Computed values

Calculations on rhombohedral Co₉TaHf₂ [R3̄m] (+0.75% equibiaxial strain in (0001)) with DFT (r2SCAN) yield a near-Fermi-level density of states (DOS, window half-width ≈ 0.4 eV) of 1.341 states/eV per atom, an E(ε) − E(0) of 1.942 meV per atom and an average of the two in-plane principal stresses (tension taken as positive) of 3.338 GPa.
Calculations on orthorhombic ZrHf₃Se₈ [Pmmm] with DFT-PBEsol (remark: doubtful: it relaxed to a cell whose proportions differ from the given one's by over 8%) yield a near-Fermi-level density of states (DOS, window half-width ≈ 0.4 eV) of 0.442 states/eV per atom.
With hybrid DFT (HSE06), we obtain for tetragonal Mn₈CrVTa₆ [I4/mmm] a near-Fermi-level density of states (DOS, window half-width ≈ 0.4 eV) of 0.298 states/eV per atom, a Hill shear modulus of 153.2 GPa, a modulus of elasticity (Hill average) of 384.0 GPa, a C11 of 447.5 GPa, a C12 of 193.3 GPa and a C13 of 129.5 GPa.
Calculations on monoclinic C₁₈H₈N₄Te₂ [C2/m] (+2% equibiaxial strain in (001)) with DFT (r2SCAN) yield a near-Fermi-level density of states (DOS, window half-width ≈ 0.4 eV) of 0.127 states/eV per atom.
With optB88-vdW, we obtain for orthorhombic Sn₂AgPdCa [F222] (ordered variant in I4̄m2) a near-Fermi-level density of states (DOS, window half-width ≈ 0.4 eV) of 0.459 states/eV per atom.
Calculations on monoclinic Cu₅V₄O₁₂ [C2/c] with r2SCAN+rVV10 yield a near-Fermi-level density of states (DOS, window half-width ≈ 0.4 eV) of 0.335 states/eV per atom, a spin polarisation in the vicinity of the Fermi level of -18.71 % and a maximum spin magnetic moment on a single atom of 0.909 μ_B.
With v2-sregTM, we obtain for tetragonal W₃CrTa₄N₄ [I4mm] (+1.5% equibiaxial strain in (001)) a near-Fermi-level density of states (DOS, window half-width ≈ 0.4 eV) of 0.312 states/eV per atom.
Calculations on orthorhombic Ti₂P [Pnma] (at the lattice parameters of V₂P) with rev-vdW-DF2 yield a near-Fermi-level density of states (DOS, window half-width ≈ 0.4 eV) of 0.694 states/eV per atom.
With DFT-PBEsol, we obtain for orthorhombic CuAu₂CoGe₂ [Immm] a near-Fermi-level density of states (DOS, window half-width ≈ 0.4 eV) of 0.617 states/eV per atom.
Calculations on TaMo3Se8 [P-6m2] (+1.6% biaxial strain in the (0001) plane) with rev-vdW-DF2 yield a near-Fermi-level density of states (DOS, window half-width ≈ 0.4 eV) of 0.215 states/eV per atom, an E(ε) − E(0) of 6.642 meV per atom and an average of the two in-plane principal stresses (tension taken as positive) of 3.218 GPa.
With OFR2, we obtain for orthorhombic Ni₇FeB₄ [Cmm2] a near-Fermi-level density of states (DOS, window half-width ≈ 0.4 eV) of 0.683 states/eV per atom, a spin polarisation in the vicinity of the Fermi level of -13.37 % and a maximum spin magnetic moment on a single atom of 1.983 μ_B.
Calculations on C14 Cr₂Ti [P6₃/mmc] (-3% equibiaxial strain in (0001)) with r2SCAN+rVV10 yield a near-Fermi-level density of states (DOS, window half-width ≈ 0.4 eV) of 0.715 states/eV per atom, an E(ε) − E(0) of 25.29 meV per atom and an average of the two in-plane principal stresses (tension taken as positive) of -10.02 GPa.
With vdW-DF-cx, we obtain for trigonal Nb₁₀Si₆C [P3̄1m] a near-Fermi-level density of states (DOS, window half-width ≈ 0.4 eV) of 0.482 states/eV per atom.
Calculations on MnFeAu4Pd3 [P-1] (P-1 order with 100% unlike pairs) with DFT-PBEsol yield a near-Fermi-level density of states (DOS, window half-width ≈ 0.4 eV) of 0.567 states/eV per atom, a spin polarisation in the vicinity of the Fermi level of -43.38 %, a maximum spin magnetic moment on a single atom of 3.942 μ_B and a relative energy E_rel (reference: Cm ordering) of -0.731 meV per atom.
Calculations on orthorhombic Re₂U ((001) biaxial strain, ε_∥ = +3%, ε_⊥ = 0) with DFT-PBEsol yield a near-Fermi-level density of states (DOS, window half-width ≈ 0.4 eV) of 1.754 states/eV per atom, an E(ε) − E(0) of 51.80 meV per atom and an average of the two in-plane principal stresses (tension taken as positive) of 14.60 GPa.
With WC, we obtain for trigonal Ti₂WNb₃C₆ [P3̄m1] a near-Fermi-level density of states (DOS, window half-width ≈ 0.4 eV) of 0.358 states/eV per atom.
Calculations on monoclinic Pb₅Si₄C₃ [Pm] with DFT (r2SCAN) yield a near-Fermi-level density of states (DOS, window half-width ≈ 0.4 eV) of 0.252 states/eV per atom.
With vdW-DF-cx, we obtain for Pb2Ge3HgTe6 [C2/m] a near-Fermi-level density of states (DOS, window half-width ≈ 0.4 eV) of 0.292 states/eV per atom.
With DFT-PBEsol, we obtain for rhombohedral Tl₂Ta₃S₆ [R32] a near-Fermi-level density of states (DOS, window half-width ≈ 0.4 eV) of 0.272 states/eV per atom.
Calculations on monoclinic Ni₇CoSi₂Ge₂ [Pm] (under 5 GPa) with DFT (r2SCAN) yield a near-Fermi-level density of states (DOS, window half-width ≈ 0.4 eV) of 0.431 states/eV per atom.
With hybrid DFT (HSE06), we obtain for orthorhombic Au₂V [Cmcm] a near-Fermi-level density of states (DOS, window half-width ≈ 0.4 eV) of 0.326 states/eV per atom and a maximum spin magnetic moment on a single atom of 2.510 μ_B.
With DFT-PBEsol, we obtain for TiTa2Mo [P4/mmm] a near-Fermi-level density of states (DOS, window half-width ≈ 0.4 eV) of 1.288 states/eV per atom and a relative energy E_rel (reference: Fm3̄m ordering) of -8.641 meV per atom.
Calculations on monoclinic PbSnGe₃Si [Cm] (71% unlike-species pairs, Cm ordering) with DFT-PBEsol (remark: doubtful: it relaxed to a cell whose proportions differ from the given one's by over 8%) yield a near-Fermi-level density of states (DOS, window half-width ≈ 0.4 eV) of 0.099 states/eV per atom.
With DFT-PBEsol, we obtain for hexagonal Bi₂KRbCs₄ [P6̄2m] a near-Fermi-level density of states (DOS, window half-width ≈ 0.4 eV) of 0.769 states/eV per atom.